DFT results

crystal	space group	case	theory	remark	result
orthorhombic Ru3Pt	No. 44	+2.25% biaxial strain parallel to (001)	GGA-PBEsol	-	D(E) averaged from about 0.2 eV below to about 0.2 eV above EF 1.146 states/eV per atom; ⟨vF⟩ 3.788 10⁵ m/s; E(ε) − E(0) 26.38 meV/atom; average of the two in-plane principal stresses (tension taken as positive) 13.06 GPa
trigonal SnSi3	No. 156	under uniaxial strain of +3.6% in the [1-100] direction	DFT-LDA	-	cell volume per atom 23.0 A^3/atom
TaVCN	Cm	-	PET-MAD-S 1.6 (machine-learned potential)	-	K0 271 GPa
ScAl3O6	Cm	on the lattice of ScGa3O6	mBJ	-	hole effective mass (harmonic mean over directions) 1.892 m0
tetragonal TiNiSi2	No. 123	under uniaxial strain of +0.8% in the [001] direction	DFT-LDA	-	cell volume per atom 12.2 A^3/atom
trigonal GaBNP	No. 156	-	GGA-PBEsol	-	enthalpy of formation -0.49 eV atom⁻¹
tetragonal Ni2NCl	No. 115	-	PET-OMAD-S (machine-learned potential)	-	stiffness matrix element C44 0.87 GPa; Voigt-Reuss-Hill Poisson ratio ν_VRH 0.429
orthorhombic FeCo3	No. 65	+1.2% biaxial strain parallel to (001)	DFT-LDA	-	cell volume per atom 10.1 A^3/atom
rhombohedral In6GaPAs6	No. 160	-	r²SCAN	-	cell volume per atom 27.3 A^3/atom
Mo3Ni	Pm-3m	-	PET-OMat-S (machine-learned potential)	without LO-TO splitting	maximum zone-center phonon frequency (no LO-TO splitting) 246 cm-1
Cd2Cr2MnO8	Cm	-	r²SCAN	-	highest spin moment of any atom 4.410 μB
monoclinic Zr2TiGeO8	No. 8	+2% biaxial strain parallel to (100)	r²SCAN	-	electron band mass 1.42 m0
tetragonal Na4LiBr5	No. 139	[001] axis strained by +1%, remaining dimensions unchanged	HSEsol	-	theoretical band-gap energy 5.10 eV
hexagonal W2Mn3Si	No. 194	ferromagnetic order	AM05	-	enthalpy of formation -0.31 eV atom⁻¹
tetragonal BaSr2Ru3O9	No. 123	-1.6% biaxial strain parallel to (100)	MACE-MPA-0 (machine-learned potential)	-	cell volume per atom 12.7 A^3/atom
AlZrN2	P-3m1	on the lattice of AlMoN2	GGA-PBE	-	theoretical band-gap energy 0.00 eV
La3Sn7	Cmmm	-	GGA-PBEsol	-	D(E) averaged from about 0.2 eV below to about 0.2 eV above EF 0.527 states/eV per atom
orthorhombic W2Nb3	No. 69	-	GGA-PBEsol	-	enthalpy of formation -0.03 eV atom⁻¹
rhombohedral Sn3Ge6Si	No. 160	+0.5% biaxial strain parallel to (0001)	GFN1-xTB (tight binding)	-	E(ε) − E(0) 0.467 meV/atom; average of the two in-plane principal stresses (tension taken as positive) 0.563 GPa
tetragonal La2MoAl8	No. 123	-	GGA-PBE	-	cell volume per atom 21.2 A^3/atom
BiTaSe4	-	2D sheet, uniaxial strain of +0.5% in the sheet plane, transverse to the shortest primitive vector	PET-OMat-S (machine-learned potential)	-	E(ε) − E(0) 0.138 meV/atom; σ2D (uniaxial, tensile positive) 0.212 N/m
tetragonal HgPbS2	No. 123	-	vdW-DF2	-	Debye temperature derived from elastic moduli 193.6 K
trigonal InGaP2	No. 156	-	DFT-LDA	-	enthalpy of formation -0.27 eV atom⁻¹
monoclinic In5PAs4	No. 8	-	r²SCAN	-	cell volume per atom 27.9 A^3/atom